Computed values

Pt4Ca3P4 (space group R3) | the learned potential PET-MAD, at its own relaxed structure and not DFT's | MLIP-relaxed volume: 21.81 Å³ per atom | E_f (MLIP energies, MLIP-relaxed geometries): -1.068 eV atom⁻¹ | machine-learned force field energy above the hull of competing phases at MLFF-optimised geometries: 116 meV atom⁻¹
Pd2Na2Sb (space group R-3m) | the learned potential PET-MAD, at its own relaxed structure and not DFT's | MLIP-relaxed volume: 19.75 Å³ per atom | E_f (MLIP energies, MLIP-relaxed geometries): -0.392 eV atom⁻¹ | machine-learned force field energy above the hull of competing phases at MLFF-optimised geometries: 109 meV atom⁻¹